Computed values

With r2SCAN+rVV10, we obtain for ZrTiTe4 (C2/m) (remark: doubtful: it includes the strain energy of another functional's geometry) an enthalpy of mixing ΔH_mix from the P-3m1 end members ZrTe2 and TiTe2 of 14.90 meV/atom.